DFT results

| Crystal | Symmetry | Theory | Result |
|---|---|---|---|
| Tl3SeF | P21/m | r2SCAN+rVV10 | mean atomic volume 27.4 A^3/atom |
| C<sub>9</sub>H<sub>12</sub>N<sub>4</sub>S<sub>2</sub> | Fdd2, No. 43 | r2SCAN+rVV10 | electron effective mass along the c axis 1.6 mₑ; effective electron mass in the a direction 2.4 mₑ; b-axis electron effective mass 40 mₑ |
| PdNi<sub>6</sub>Co | P4/mmm, No. 123 | r2SCAN | mean atomic volume 11.2 A^3/atom |
| CsTlThBr6 | P-31c | r2SCAN+rVV10 | principal component of the electric field gradient at the cesium site 3.50 ×10²¹ V/m²; asymmetry parameter of the electric field gradient at Cs 0.00; magnitude of C<sub>Q</sub>(Cs) 0.290 MHz; highest Cs NQR frequency 0.062 MHz; principal component of the electric field gradient at the thallium site 8.66 ×10²¹ V/m²; asymmetry parameter of the electric field gradient at Tl 0.00 |
| Sn<sub>2</sub>Pd<sub>9</sub>Ba<sub>3</sub> | Immm, No. 71 | r2SCAN | Sn 5p PDOS per atom integrated over occupied states 2.8; centre of gravity of the occupied Sn 5p states with respect to the Fermi energy -3.15 eV |
| SnIr<sub>3</sub>La<sub>2</sub> | R-3m, No. 166 | r2SCAN | distance between the nearest iridium and tin atoms 2.70 angstrom; distance between the nearest lanthanum and iridium atoms 3.14 angstrom |
| LiNa<sub>2</sub>As | P6<sub>3</sub>/mmc, No. 194 | r2SCAN | E(VB) − E(VB−1) 0.00 eV |
| Ti5WC5 | C2/m | r2SCAN | mean atomic volume 11.0 A^3/atom |
| Ga<sub>17</sub>PtCr<sub>4</sub> | F-43m, No. 216 | r2SCAN | avg. Bader charge (Cr) 0.32 e; avg. Bader charge (Pt) -1.31 e; avg. Bader charge (Ga) 0.00 e |
| TlLiCl<sub>4</sub> | P-42c, No. 112 | r2SCAN+rVV10 shifted to the HSE06 gap | refractive index perpendicular to the c axis at 589 nm 1.89; refractive index at 589 nm for light polarized along c 1.90 |
| AgNa<sub>6</sub>Cl<sub>8</sub> | Fm-3m, No. 225 | r2SCAN | Ag 4d contribution to N(E<sub>F</sub>) in states per eV per Ag atom 2.17; Cl 3p contribution to N(E<sub>F</sub>) in states per eV per Cl atom 0.50 |
| CuFr<sub>4</sub>Sb<sub>2</sub>Cl<sub>12</sub> | C2/m, No. 12 | r2SCAN+rVV10 | calculated E<sub>gap</sub> with SO coupling 0.00 eV |
| NpLi<sub>2</sub>Na<sub>2</sub>O<sub>4</sub> | C2/m, No. 12 | r2SCAN | m<sub>e</sub>* (DOS) 6.8 mₑ; conduction-band effective DOS at room temperature 4.4e+20 cm⁻³; splitting between the lowest CB and the next like-spin CB 0.20 eV; hole mass 48 mₑ; valence-band density-of-states effective mass 26 mₑ; effective valence band density of states (300 K) 3.3e+21 cm⁻³ |
| Re<sub>2</sub>La<sub>3</sub>O<sub>10</sub> | C2/m, No. 12 | r2SCAN | m<sub>e</sub>* 4.00 mₑ |
| InRhNd | P-62m, No. 189 | r2SCAN | avg. Bader charge (Nd) 1.45 e; avg. Bader charge (Rh) -1.38 e; avg. Bader charge (In) -0.06 e |
| AlY<sub>3</sub>N<sub>2</sub> | P6<sub>3</sub>/mmc, No. 194 | r2SCAN | mean atomic volume 18.4 A^3/atom |